Calculated properties

CH₂CO adsorbed on the Rh(100) surface
functional: RPBE//rev-vdW-DF2
remark: the same calculation in rev-vdW-DF2 missed its lab check
adsorption energy (negative values indicate binding): -1.23 eV
formation energy taking CH₄(g), H₂O(g) and H₂(g) as reference states: 2.72 eV

Cl-covered GaN(0001), θ = 0.75 per top Ga atom, one impact of a neutral 50 eV Ar atom, incident along the normal, on a line that passes 1.65 Å from Cl 1.8 Å above the top and 1.91 Å from Cl 1.8 Å above the top, slab at 0 K
functional: r2SCAN molecular dynamics
remark: not checked against measurements; the total energy wasn't well conserved; one trajectory, not a mean
kinetic energy Ek of Ar after scattering from the surface: 2.31 eV
ratio of outgoing to incoming kinetic energy for scattered argon: 4.6 %
kinetic energy of the Cl2 (stretched, or already in pieces) ejected from the front: 2.21 eV
rotational and vibrational kinetic energy of the Cl2 (stretched, or already in pieces) ejected from the front (as it comes clear): 1.85 eV

alpha-cristobalite SiO₂ (101) surface, single silanol coverage 4.9 /nm², reaction O-Sb(OEt)2* + H2O → O-Sb(OH)(OEt)* + EtOH (co-reactant's ligand exchange; following O-H* + Sb(OEt)3 → O-Sb(OEt)2* + EtOH; the grafted Sb is bonded to one O of the surface), 1.63 nm² surface cell
functional: RPBE//r2SCAN+rVV10
remark: not checked against measurements
pre-reaction adsorption energy, negative when bound: -0.33 eV
overall reaction energy, from separated reactants to separated products: -0.07 eV
ΔE_rxn from the separated reactants to the separated products, at the most favourable site found: -0.15 eV
reaction energy ΔE, separated reactants → adsorbed products (before desorption): 0.48 eV
ΔE_des of the gaseous product: -0.55 eV

Ru(0001), with a full layer of H in fcc hollows, C atom (in C12H31MoN4, which has no bond to the surface; bonded to N and 3 C; one of 2 alike) of reacted Mo(NtBu)2(NMe2)2 (turned into C12H31MoN4 (with H from the slab, with no bond to the surface)), coverage 0.63 per nm²
functional: r2SCAN ΔSCF on r2SCAN+rVV10 geometries
remark: not checked against measurements; other products may be lower; the hole is probably overscreened in this small cell; a charge-transfer final state, so the main line may lie higher
core-level C 1s binding-energy shift (relative to C bonded to N and 3 C in gaseous Mo(NtBu)2(NMe2)2, after adding the adsorbate-free surface's work function): 0.74 eV
final-state (screening) part of the C 1s shift (relative to C bonded to N and 3 C in gaseous Mo(NtBu)2(NMe2)2, after adding the adsorbate-free surface's work function): -1.12 eV

Al substituting for Hf at the 180° domain wall on (010) in ferroelectric orthorhombic (Pca2_1) HfO₂, tetragonal-preserving, in-register wall, -2% biaxial strain normal to the polar direction, q=-1, defect at (0, 0, 0) in non-polar parent coordinates, wall area per defect 52 Å², wall migration with each O confined to its cation tetrahedron
functional: LDA on r2SCAN+rVV10 geometries
remark: not checked against measurements; may be far too low, as this method favours a form midway through the step
intrinsic domain-wall motion barrier (no defect) for the same wall area: 0.064 eV

Si dangling bond (backed by two Si and one Ge) with N in place of the Si near the interface of SiO2 on Si0.5Ge0.5(001) strained to Si, 0.8 Å deep in Si₀.₅Ge₀.₅, measured from interface 2
functional: hybrid DFT (HSE06)
remark: one site in one model; shallow levels aren't counted
thermodynamically stable charge state for all Fermi levels in the Si₀.₅Ge₀.₅ gap: 0.00 e

first transition state in the aqueous cleavage of the Si-O bond of Si-OH at a bridgehead of the cage Si(OSiH2O)3SiH (a cluster model of SiO2) by water (helped by H3PO4), 3 further explicit waters, etchant at 1 mol/L, associative path; at this point: Si-O forms
functional: B3LYP-D4/C-PCM
length of the Si–O bond to the leaving group: 1.643 angstrom
magnitude of the imaginary wavenumber: 114 cm^-1
bond-forming Si–O distance: 2.332 angstrom
forming bond–leaving group bond angle: 79 deg

a single Au adatom on Ir(111) under 1.5% of biaxial compression
functional: DFT-PBEsol
remark: the same calculation in r2SCAN+rVV10 missed its lab check on metal adatoms
ΔE_ads from the free atom (negative = exothermic): -3.299 eV

clean alpha-Al₂O₃ (1-102), ordered monolayer of the sulfonic acid C4H10O3S (R-SO3H → RSO3* + H*, R = butyl, H* on a surface anion), molecular coverage 2.74 nm⁻², 2 per periodic cell
functional: rev-vdW-DF2
remark: this kind of calculation missed its lab check; such tilts were far too large
average angle between the molecular tails and the surface normal: 63.5 deg

Si(100)-(2×1), with one OH and one H on each dimer, and every OH on the same side of the row, adsorbed product of the step O-H* + O-SiH2Cl* → (O)2SiH2* + HCl (earlier: SiH2Cl2 binds at O-H and loses Cl as HCl), coverage 0.85 per nm²
functional: r2SCAN on r2SCAN+rVV10 geometries
remark: the surface is metastable, as it has a lower form; the product may have lower forms
adsorbate-induced VL shift vs. the surface before adsorption: 0.18 eV

β-Si₃N₄ (0001) with surface densities of 6.0 nm⁻² for NH₂ and 6.0 nm⁻² for NH, surface N atom (bonded to H and Si, and to Si of the adsorbate; donating an H bond to N; level with the adsorbate-free surface's top heavy atom) beside the adsorbed product of the step N-Si(SiCl3)Cl2* + N2H4 → N-Si(SiCl3)Cl(NHNH2)* + HCl (earlier: Si2Cl6 binds at N-H and loses Cl as HCl; SiCl3 = trichlorosilyl), adsorption density 0.67 nm⁻²
functional: r2SCAN on r2SCAN+rVV10 geometries
remark: the product may have lower forms
ground-state q_Bader(N): -2.03 e
Bader atomic charge q(N) in the core-hole final state, hole charge counted: -1.60 e

initial transition state for cleaving the Si-Si bond of Si(SiH₃)(OH)₂-SiH₃ (cluster model of Si) with aqueous OH⁻, no further explicit waters, etchant at 1 mol/L, associative path; at this point: Si-O forms
functional: ωB97M-V/SMD//B3LYP-D4
Si–Si(leaving group) Wiberg bond index: 0.90
IAO net charge q(Si) of the central atom: 1.12 e
leaving-silicon IAO charge: 0.29 e
Wiberg index for the partially formed Si-O bond: 0.19

near-interface O dangling-bond defect (O bonded to two Hf) with additional H in a-HfO₂/monolayer MoS₂, 1.2 angstroms inside the HfO₂ (amorphous) from interface 1
functional: HISS
remark: one site in one model; a lower structure may be missing; not checked against measurements
dissociation energy for release of a free H atom, defect charge q = 0 in both initial and final states: 5.11 eV
Eb relative to an isolated H atom (positive if bound), EF at the valence-band maximum of monolayer MoS₂: 5.11 eV
Eb relative to an isolated H atom (positive if bound), EF at midgap of monolayer MoS₂: 4.65 eV
H binding energy vs. the free atom, positive when bound, EF at the 1L-MoS₂ CBM: 3.57 eV

monoclinic HfO2 (P21/c), Ti on Hf's site next to Y on Hf's site, in its lowest form at each charge
functional: hybrid DFT (HSE06)
remark: the pair may not be bound; its two charges lie on unlike sites or axes; not checked against measurements
(-3/-2) charge transition level above the VBM: 5.53 eV
dε(-2/-3)/dP, referenced to the VBM: 34 meV/GPa
∂(E_CBM − ε(-2/-3))/∂P: -33 meV/GPa

In₄AsP₃ (P-43m, #215), Br at the P position (Br_P), ordered phase of the alloy
functional: r2SCAN+rVV10
d_min(Br–In), q = +2: 2.93 angstrom
Br displacement from the ideal lattice site, charge state +2: 0.01 angstrom

WC (P-6m2, #187), Cd diffusing by the vacancy mechanism, substituting for C, as a complex with a vacant C site
functional: PBEsol on r2SCAN geometries
remark: not checked against measurements; an upper bound; activation energies built on it missed their lab check
Em in the (001) plane: 3.01 eV
upper-bound activation energy for migration in three dimensions: 5.01 eV
peak energy of the highest impurity–vacancy exchange step, measured from the most strongly bound impurity–vacancy pair: 1.71 eV